Calculated properties

CH₃C(O)CC(CH)O adsorbed on the Ir(211) surface by optB88-vdW//rev-vdW-DF2 (remark: the same calculation in rev-vdW-DF2 missed its lab check) => formation energy (gas-phase references: CH₄, H₂O, H₂) 4.72 eV
AlMo₃ (Pm3̄n, #223), (211)-oriented surface, outer planes as cut: Mo2/Al2Mo2/Mo2/Mo2 at depths of 0.0/0.5/1.0/2.0 Å by RPBE//rev-vdW-DF2 (remark: not checked against measurements) => surface energy γ 2.69 J m⁻²
hydrogenated amorphous silicon carbonitride (SiCN:H) with 39% H (modelled as Si36N22C28H54), reaction Si-CH3 + HF → Si-F + CH4 of one molecule with one Si-CH3 bond, at one 1.86 Å bond picked for a low transition state, with the attacked Si bonded to 2 N and 2 C, and the leaving C to 3 H and 1 Si at angles of 110°, 111° and 112° to the bond by rev-vdW-DF2 on r²SCAN+rVV10 geometries (remark: barely checked against measurements; the glass is a bond-switching model; probably about 0.2 eV too low, to judge by coupled cluster on molecules) => reaction barrier measured from the free molecule and the empty glass 1.08 eV, activation energy relative to the molecule's lowest-energy state next to the bond 1.28 eV
B4 zinc(II) oxide, zinc vacancy complexed with a copper substitutional on zinc, charge -2, spin 1/2, about Cs symmetry, nucleus: O with 1 Cu at 1.82 Å and 2 Zn at 1.88 Å, 1.82 Å from the atom with the most spin by r²SCAN on HSE06 geometries => ¹⁷O quadrupolar coupling constant CQ 3.90 MHz, net unpaired spin inside the atomic Voronoi polyhedron 0.156 electrons
zinc-blende indium(III) phosphide (F4̄3m, #216), phosphorus vacancy, total magnetic moment 0 μB for q = +3 and 1 μB for q = +2 by DD-r²SCAN (remark: one charge is never the lowest (negative U); such values missed their lab check) => full width at half maximum of the emission band at 0 K for electron capture at charge +3 0.15 eV
interstitial H near the interface of fully strained Si₀.₅Ge₀.₅ on Si(001), 8.1 Å inside Si₀.₅Ge₀.₅ from interface 1, neighbours 1 Ge + 1 Si (charge +1) and 1 Si (charge -1) by TASK (remark: one site in one model; a metastable level in HSE06; the same calculation in HSE06 missed its lab check) => thermodynamic charge transition level ε(+1/0) referenced to the Si₀.₅Ge₀.₅ valence band maximum 0.45 eV
isolated neutral Li–Xe diatomic system, ΔE = E_pair − ΣE_atom, lowest electronic state identified by scalar-relativistic PBE0 (remark: not checked against measurements) => pair interaction energy at an interatomic distance of 1.4 Å 12.72 eV, pair interaction energy at an interatomic distance of 1.5 Å 9.107 eV, pair interaction energy at an interatomic distance of 1.6 Å 6.485 eV, pair interaction energy at an interatomic distance of 1.8 Å 3.256 eV, pair interaction energy at an interatomic distance of 2 Å 1.636 eV, pair interaction energy at an interatomic distance of 2.2 Å 0.842 eV
a-InGaZnO (In:Ga:Zn = 3:1:2), O atom (bonded to 1 In, 1 Ga and 2 Zn; 3.50 Å from the defect) at interstitial H (charge +1; as a hydroxyl; nearest metals Ga at 2.7 Å, In at 2.8 Å, In at 2.8 Å, In at 2.8 Å and Zn at 2.9 Å) by HSE06 on r²SCAN geometries (remark: such values missed their lab check; a learned potential made the glass; includes a lasting rearrangement of the glass; the sign means little, as η is near 1) => C_Q(¹⁷O) 2.52 MHz